DFT results

Crystal  Symmetry  Method  Mean distance from the Pb site to its 4 nearest neighbours [Å]
PbSi5N8  Pm  DFT (LDA)  2.069